Within RPBE//rev-vdW-DF2, the reaction Ni(CO)* → Ni* + CO* on Ni/Si-terminated NiSi(010) (axes b < a < c) (remark: the surface itself rearranges; no saddle was found on the path; the top lies below the separated reactants or products) is found to have an Ea along the proposed path (from the adsorbed reactant) of 0.38 eV.
Within r2SCAN+rVV10 on rev-vdW-DF2 geometries, an ordered monolayer of the amine C6H7N (R-NH2 → RNH2*, R = phenyl) on bare Rh(111) (remark: this kind of calculation missed its lab check; at one density or more, not every molecule is bonded to the surface) is found to have a grafting density giving the lowest per-molecule energy (of 3.22, 4.02 and 4.6) of 3.22 molecules/nm².
The band of the bend of OH bonded to Ge (the higher in wavenumber of 2 such; one mode per cell) at the reacting site after the step Ge-O-H* + Hf(NMe2)4 → Ge-O-Hf(NMe2)3* + HNMe2 (earlier: GeCl4 binds at O-H and loses Cl as HCl, then H2O replaces the grafted group's Cl with OH, releasing HCl (three times)) on (101)-oriented alpha-cristobalite SiO2 with 4.9 Q3 Si-OH surface sites per nm² (in-plane cell area of 1.6 nm²) was studied in DFT-PBEsol (remark: not checked against measurements; the product may have lower forms; rough, from few k-points), where its IR intensity per cell summed over both in-plane directions equals 130 km/mol.
Mg on Hf's site next to Mg on Hf's site in HfO2 (space group Pca21) (in its lowest form at each charge) was studied in DFT-HSE06 (remark: not checked against measurements), where its ΔE^f (q = -2, EF = Ev, hydrostatic, ΔV/V0 = -1.5%) equals 89 meV, its ΔE^f (q = -2, EF = Ev, hydrostatic, ΔV/V0 = +1.5%) equals -98 meV, its change in defect formation energy at -2% biaxial strain in the (001) plane for charge state -2, with the Fermi level at the VBM equals -138 meV, its change in defect formation energy at +2% biaxial strain in the (001) plane for charge state -2, with the Fermi level at the VBM equals -40 meV, its formation energy change ΔE_form at the VBM for defect charge -2 (uniaxial stress ∥ [100], -1% strain) equals -80 meV and its formation energy change ΔE_form at the VBM for defect charge -2 (uniaxial stress ∥ [100], +1% strain) equals 65 meV.
Within G0W0 from r2SCAN + r2SCAN relaxation energies, an interstitial P atom in ordered Ga0.875Al0.125As (space group #216) (alloy with an ordered atomic arrangement) (remark: a lower state may be missing; spin-orbit coupling matters here, and is left out; a charge may not be stable; not converged with the cell's size; not checked against measurements) is found to have a (+/0) charge transition level above the VBM of 0.90 eV and a (0/−) charge transition level above the VBM of 0.93 eV.
Within DFT-r2SCAN, a Ga atom (bonded to 5 O; 3.91 Å from the defect) at an O vacancy with one H 2.2 Å away (charge -1; as H on metal; the missing O was bonded to 2 Ga and 1 Zn; the metals nearest to the vacant site are Ga at 1.6 Å, Ga at 1.7 Å, Zn at 2.4 Å, Ga at 3.0 Å and Ga at 3.1 Å) in gallium zinc oxide (amorphous, 5 Ga per 1 Zn) (remark: such values missed their lab check; a learned potential made the glass; metals trap two of the electrons) is found to have a ⁷¹Ga quadrupolar coupling constant C_Q of -6.8 MHz and an electric field gradient asymmetry parameter of 0.42.
Within HSE06 on r2SCAN geometries, an O atom (bonded to 2 Ga and 1 Zn at 1.82 to 2.05 Å) in gallium zinc oxide (amorphous, 1 Ga per 1 Zn) (sample 3, generated by quenching, no defect introduced) (remark: such values missed their lab check; a learned potential made the glass) is found to have a NQCC C_Q for ¹⁷O of 3.78 MHz.
Within LAK on r2SCAN geometries, an O atom (neighbours Ga at 1.79 Å (which has 4 O), Zn at 1.90 Å (4 O), Zn at 1.90 Å (4 O); 3.62 Å from the defect) at an O vacancy holding one H (charge -1; as H on metal; the missing O was bonded to 1 In, 1 Ga and 1 Zn; nearest metals Ga at 1.8 Å, Zn at 2.5 Å, In at 2.6 Å, Zn at 3.0 Å and In at 3.5 Å) in In-Ga-Zn oxide (amorphous, 4:2:3 metal atomic ratio) (remark: such values missed their lab check; a learned potential made the glass; it may ionize in a larger cell; metals trap two of the electrons, and in HSE06 such forms are almost never as stable as charge +1) is found to have a NQCC C_Q for ¹⁷O of 3.77 MHz and an electric field gradient asymmetry parameter of 0.44.
Within DFT-r2SCAN, F on O's site in hexagonal La2O3 (space group P-3m1) (on the O site with 6 La neighbours at a mean 2.73 Å, net spin 1 μB at charge 0 and 0 μB at charge -1, in a metastable form at charge -1) (remark: one charge would lose its carrier to a band; such energies were too low in their lab check) is found to have a vertical photoionisation energy for electron release from charge state -1 of 0.50 eV.
The recoil ejection of N from the surface of bare cubic TaN(100) (initial kinetic energy 11.22 eV on the highest N atom (N-Ta bonds to the surface: 5), velocity 50° from the outward normal at a random open azimuth, 0.77 nm² cell, 0 K, one trajectory) was studied in r2SCAN molecular dynamics, where its change in potential energy ΔU at t = 74.46 fs equals 7.87 eV.
hydrolysis of Si(GeH3)3–OH (a cluster mimicking SiGe) at the Si–O bond promoted by H3PO4(aq) (associative pathway, 3 additional explicit waters, etchant concentration 1 mol/L) was studied in B3LYP-D4/C-PCM (remark: this method missed its lab check), where its ΔG at 25 °C from the lower to the upper of the two points defining the ωB97M-V barrier equals 76.9 kJ/mol.
Within DD-r2SCAN, a defect pair of a substitutional P impurity at the Si site and a substitutional P impurity at the Si site in sinoite (disilicon dinitride oxide) (lowest-energy configuration for each charge state) (remark: not checked against measurements) is found to have an algebraically smallest eigenvalue of Pij, the elastic dipole tensor, in the -2 charge state with EF at the valence-band edge (positive if the crystal expands) of 6.1 eV, a middle eigenvalue of the elastic dipole tensor, charge state -2, EF at the valence band maximum (positive for lattice expansion) of 12.2 eV and a largest elastic dipole eigenvalue at charge -2, Fermi energy at the valence-band maximum (positive if the lattice expands) of 14.4 eV.
Within r2SCAN+rVV10, a RuAl(110)/Pca2_1-Hf0.5Zr0.5O2(001)/RuAl(110) heterostructure under short-circuit boundary conditions (8 cation planes thick, ordered alloy, CsCl-type RuAl strained to fit the film, abrupt single-domain model, polarization counted from cubic fluorite, with 1 O removed for each outermost cation at its top interface, polarized away from the top interface) (remark: not checked against measurements) is found to have an out-of-plane electric field Ez inside the film (negative if antiparallel to P) of 1.5 MV/cm.
The reaction Pd(THF)* + 2 Cl* → Pd vacancy + PdCl2(THF)(g) at a top Pd atom (originally bonded to 4 Cl) on α-PdCl2 (110) (surface area of 1.55 nm² per cell) was studied in RPBE//r2SCAN+rVV10 (remark: not checked against measurements; a state may be metastable), where its desorption energy of the etching product equals 1.07 eV.
A substitutional Ni impurity at the Sn site in tetragonal rutile tin dioxide (total magnetic moment 3 μB for q = -1 and 2 μB for q = -2) was studied in DD-r2SCAN (remark: the spin is unsure), where its (−/2−) charge transition level above the VBM equals 2.35 eV and its (−/2−) charge transition level below the CBM equals 1.64 eV.
Within B2GP-PLYP-D3(BJ)//ωB97X-D3(BJ), the gas-phase dissociative ionization e⁻ + Hf(NHMe)(NMe2)3 → Hf(NMe2)3⁺ + NHMe + 2 e⁻ (remark: not checked against measurements) is found to have a thermochemical reaction threshold ΔE(0 K) of 9.52 eV.
Within RPBE on r2SCAN geometries, a substitutional Be impurity at the Si site in CoSi2 (cobalt disilicide) (space group #225) (remark: not checked against measurements) is found to have a heat of solution of beryllium (references: bulk Be and bulk Si) of 0.93 eV.
Within r2SCAN+rVV10, the band of the Ge-H stretch of GeH bonded to three Ge (4 modes per cell) at the reacting site before the step S-H* + HfCl4 → S-HfCl3* + HCl on Ge(100)-(2×1), with one SH and one H on each dimer, and every SH on the same side of the row (1.3 nm² cell) is found to have a harmonic wavenumber of the lowest mode in the band of 2055 cm^-1 and a ν̃_harm of the band's highest-wavenumber component of 2080 cm^-1.
An O atom (bonded to 2 Si at 1.65 to 1.66 Å with an angle of 139°; 2.6 Å from the defect's centre; 2.9 Å into the amorphous SiO2 from the Si0.5Ge0.5/SiO2 interface at the channel's upper face) at an O vacancy (charge 0; 2.3 Å into the amorphous SiO2 from the Si0.5Ge0.5/SiO2 interface at the channel's upper face) in a stack of HfO2/SiO2 on Si0.5Ge0.5(001) strained to Si was studied in PBEsol ΔSCF on HSE06 geometries (remark: atoms' shifts narrowly missed their lab check; one small model of the interface; the alloy is an ordered stand-in), where its defect-induced shift in the O 1s binding energy of the same atom equals -0.39 eV, its contribution of initial-state effects to the oxygen 1s XPS shift compared with the same atom without the defect equals -0.08 eV and its final-state relaxation contribution to the O 1s BE shift vs. the same atom with no defect equals -0.31 eV.
Within PBEsol on r2SCAN+rVV10 geometries, a w-Al0.67Sc0.33N(0001) capacitor (Mo(110) electrodes, shorted, V = 0) (8 cation planes thick, ordered alloy with zigzag chains of the rarer cation, bcc Mo strained to fit the film, single domain, with 1/3 F added for each outermost cation at its top interface, polarized toward the top interface) (remark: not checked against measurements) is found to have an out-of-plane electric field Ez inside the film (negative if antiparallel to P) of 1.9 MV/cm.
A C atom (in CH3; bonded to 3 H, and to Al of the surface) of the adsorbed product of the step Pt(MeCp)Me3 → Pt(MeCp)Me2* + Me* on bare Al(111) (coverage 0.91 per nm²) was studied in r2SCAN ΔSCF on r2SCAN+rVV10 geometries (remark: not checked against measurements; the product may have lower forms), where its core-level C 1s binding-energy shift (relative to C bonded to 3 H and C in gaseous Pt(MeCp)Me3, after adding the adsorbate-free surface's work function) equals -3.67 eV, its initial-state part of the C 1s shift (relative to C bonded to 3 H and C in gaseous Pt(MeCp)Me3, after adding the adsorbate-free surface's work function) equals -0.95 eV and its final-state (screening) part of the C 1s shift (relative to C bonded to 3 H and C in gaseous Pt(MeCp)Me3, after adding the adsorbate-free surface's work function) equals -2.72 eV.
The Mg-C pair (Mg on Mo's site and interstitial C) in Mo (space group Im-3m) (108-site supercell) was studied in RPBE on rescaled r2SCAN geometries (remark: not checked against measurements; the interaction reaches far, so further shells and periodic images may matter), where its binding energy of the lowest-energy configuration found (positive = attractive) equals 0.219 eV.
the reaction SiH2Cl2* → SiH2Cl* + Cl* on Ru/Si-terminated CsCl-type RuSi(110) with 3.1 PF3 per nm² preadsorbed (in-plane cell area 0.97 nm²) was studied in optB88-vdW//rev-vdW-DF2 (remark: the same calculation in rev-vdW-DF2 missed its lab check on clean surfaces' barriers; the barrier may be too high, as the path starts above the reactants' lowest state), where its reverse barrier referenced to the products adsorbed separately equals 0.67 eV, its energy of the activated complex relative to the reactant in the gas phase equals -0.41 eV and its TS energy shift, covered minus clean surface, gas-referenced equals 0.23 eV.
Within ωB97X-D3(BJ), the gas-phase ligand exchange Mo(CH2CHCH2)Cp(CO)2 + Al(CH3)3 → Mo(CH3)Cp(CO)2 + Al(CH2CHCH2)(CH3)2 is found to have a Mo–C interatomic distance for the bond that reacts in the first reactant of 2.20 angstrom, a MBO of the reacting Mo–C bond in reactant 1 of 1.98, a Hirshfeld partial charge on the Mo atom of the first reactant of 0.38 e, a length of the aluminum–carbon bond that reacts in the second reactant of 1.96 angstrom, a MBO of the reacting Al–C bond in reactant 2 of 1.05 and an Al Hirshfeld charge (reactant 2) of 0.59 e.